HISS predicts that Zr substituting for Hf complexed with an O-site vacancy (Zr_Hf–V_O) in m-HfO₂ (O site with Hf coordination number 4 and average bond distance 2.20 Å, supercell moment 0 μB for charge 0, 1 μB for charge -1) (remark: the host also self-traps holes; such values missed their lab check) has an emission width at 0 K (hole capture at charge -1) of 0.50 eV.